{"formula": "Y6Ru5Ag", "sg": "Immm", "case": "(001) surface, 14.3 Å film", "xc": "HSE06", "calculated energy band gap [eV]": 0.00}